Q: What does DFT-LDA give for monoclinic ZrO2, space group P21/c, doped with cobalt (9.38% of cation sites) and containing 4.69% compensating oxygen vacancies (0 GPa, Zr29Co3O61 quasirandom supercell, single configuration) (remark: not checked against measurements)?
A: The shortest axis of the pseudocubic unit cell is 5.092 Å, the length of the middle pseudocubic axis is 5.110 Å and the longest pseudocubic lattice parameter is 5.251 Å.

Task: estimate the DFT (PBEsol) result for 6.25 cat.% La-doped monoclinic (P21/c) HfO2 with charge-compensating vacancies on 1.56% of the oxygen sites and the dopants filling consecutive cation planes perpendicular to the c axis of the polar phase (fully relaxed Hf30La2O63 supercell) (remark: not checked against measurements).
Answer: shortest axis of the pseudocubic unit cell 5.141 Å, length of the middle pseudocubic axis 5.208 Å and longest pseudocubic lattice parameter 5.295 Å

Task: estimate the r2SCAN meta-GGA result for monoclinic Hf0.5Zr0.5O2, space group P21/c, doped with calcium (3.12% of cation sites) and containing 1.56% compensating oxygen vacancies (coherent with the (001) plane of the polar phase at 0% biaxial strain, in its own most stable orientation, one SQS supercell (Zr16Hf15CaO63)) (remark: not checked against measurements).
Answer: shortest axis of the pseudocubic unit cell 5.056 Å, length of the middle pseudocubic axis 5.269 Å and longest pseudocubic lattice parameter 5.309 Å

Task: estimate the r2SCAN meta-GGA result for monoclinic Hf0.5Zr0.5O2, space group P21/c, doped with erbium (6.25% of cation sites) and containing 1.56% compensating oxygen vacancies (coherent with the (001) plane of the polar phase at 0% biaxial strain, in its own most stable orientation, one SQS supercell (Hf15Zr15Er2O63)) (remark: not checked against measurements).
Answer: shortest axis of the pseudocubic unit cell 5.065 Å, length of the middle pseudocubic axis 5.277 Å and longest pseudocubic lattice parameter 5.322 Å

Task: estimate the r2SCAN meta-GGA result for nonpolar o-Hf0.5Zr0.5O2 (Pbcn) with a cation-site Sn fraction of 6.25% and uncompensated vacancies on 1.56% of the O sites (0 GPa, Hf15Zr15Sn2O63 quasirandom supercell, single configuration) (remark: not checked against measurements).
Answer: shortest axis of the pseudocubic unit cell 4.944 Å, length of the middle pseudocubic axis 5.224 Å and longest pseudocubic lattice parameter 5.721 Å

Q: What does r2SCAN meta-GGA give for the tetragonal (P42/nmc) phase of Hf0.5Zr0.5O2 doped with Sc on 12.5% of cation sites, with 3.12% of the O sites vacant for charge compensation (coherent with the (001) plane of the polar phase at 0% biaxial strain, in its own most stable orientation, one SQS supercell (Hf14Zr14Sc4O62)) (remark: not checked against measurements; the tetragonal cell is distorted, and is tetragonal only on average)?
A: The shortest axis of the pseudocubic unit cell is 5.054 Å, the length of the middle pseudocubic axis is 5.112 Å and the longest pseudocubic lattice parameter is 5.235 Å.

Task: estimate the r2SCAN meta-GGA result for Hf0.5Zr0.5O2:Sc (Pca2₁, 6.25% cation-site substitution, 1.56% of O sites vacant for charge balance) (coherent with the (111) plane of the polar phase at 0% biaxial strain, in its own most stable orientation, one SQS supercell (Hf15Zr15Sc2O63)) (remark: not checked against measurements).
Answer: shortest axis of the pseudocubic unit cell 5.058 Å, length of the middle pseudocubic axis 5.087 Å and longest pseudocubic lattice parameter 5.253 Å

Task: estimate the DFT (PBEsol) result for antipolar orthorhombic (Pbca) Hf0.5Zr0.5O2 with Ge on 25% of the cation sites (stress-free, one quasi-random Hf12Zr12Ge8O64 cell) (remark: not checked against measurements).
Answer: shortest axis of the pseudocubic unit cell 4.974 Å, length of the middle pseudocubic axis 5.049 Å and longest pseudocubic lattice parameter 5.176 Å

Task: estimate the HSE06 hybrid DFT result for monoclinic (P21/c) HfO2 with In on 3.12% of the cation sites and Ta on 3.12% of the cation sites (stress-free, one quasi-random Hf30InTaO64 cell) (remark: not checked against measurements).
Answer: shortest axis of the pseudocubic unit cell 5.125 Å, length of the middle pseudocubic axis 5.171 Å and longest pseudocubic lattice parameter 5.303 Å

Q: What does r2SCAN meta-GGA give for the polar o-phase of HfO2 (Pca2₁) (in-plane cell vectors of the polar phase's (011) plane scaled by -2% biaxial strain, own orientation of lowest energy) (remark: not checked against measurements)?
A: The shortest axis of the pseudocubic unit cell is 5.034 Å, the length of the middle pseudocubic axis is 5.047 Å and the longest pseudocubic lattice parameter is 5.142 Å.

Q: What does r2SCAN meta-GGA give for monoclinic ZrO2, space group P21/c, doped with scandium (6.25% of cation sites) and containing 1.56% compensating oxygen vacancies (coherent with the (001) plane of the polar phase at +2% biaxial strain, in its own most stable orientation, one SQS supercell (Zr30Sc2O63)) (remark: not checked against measurements)?
A: The shortest axis of the pseudocubic unit cell is 5.167 Å, the length of the middle pseudocubic axis is 5.172 Å and the longest pseudocubic lattice parameter is 5.382 Å.

Task: estimate the r2SCAN+rVV10 result for antipolar orthorhombic (Pbca) ZrO2 with Y on 6.25% of the cation sites and compensating vacancies on 1.56% of the O sites, with the dopants filling adjacent cation planes in turn, normal to the polar phase's b axis (fully relaxed Zr30Y2O63 supercell).
Answer: shortest axis of the pseudocubic unit cell 5.049 Å, length of the middle pseudocubic axis 5.110 Å and longest pseudocubic lattice parameter 5.273 Å